DFT results

compound	space group	theory	energy of formation [eV per atom]	experiment
Zn3MgTe4	P-43m, No. 215	r2SCAN	-0.68	-
Pb2SrBaO6	Pmn2_1, No. 31	r2SCAN	-1.92	-
Co4NdPr	Pmmm, No. 47	r2SCAN	-0.01	-
Ga2SrO4	P2_1/c, No. 14	r2SCANh	-2.48	-
MgCa3Te4	Cmmm, No. 65	r2SCAN+rVV10	-1.67	-
γ-TaON	-	r2SCAN+rVV10	-2.17	-
Sn3Ca2O8	P6_3mc, No. 186	r2SCAN	-2.27	-
BiGeSbO6	P312, No. 149	r2SCAN	-1.61	-
WTaAgO6	R3, No. 146	r2SCAN+rVV10	-2.27	-
HgCd3S4	Pmn21	HSE06	-0.64	-
chalcopyrite InLiTe2	-	r2SCAN+rVV10	-0.75	-
perovskite VScO3	-	r2SCAN	-3.21	-
IrCoCa3O6	R-3c, No. 167	r2SCAN	-2.23	-
Ca5Cr2N7	P-1	r2SCAN	-1.18	-
γ-Ca2SiO4	Pnma	r2SCAN	-3.33	formation enthalpy -539 kcal/mol, or -3.339 eV/atom (γ, single crystal, 298 K)
In5Sb3S3	Pmm2, No. 25	r2SCAN+rVV10	-0.36	-
ZnBa2TeO6	R-3m, No. 166	r2SCAN	-2.21	-
AlGaAg2S4	I-4, No. 82	r2SCAN+rVV10	-0.76	-
ZrTi2N4	Pnma	HSE06	-1.54	-
SrV2O5	Pmmn	r2SCAN	-2.91	-
TiGe2O6	P4_2/mnm, No. 136	HSE06	-2.16	-
ZnLa2O4	Cmce, No. 64	r2SCANh	-3.07	-
Cu4NaSe3	P4/mmm, No. 123	r2SCAN	-0.38	-
PtSiSb	Pbca, No. 61	r2SCAN+rVV10	-0.52	-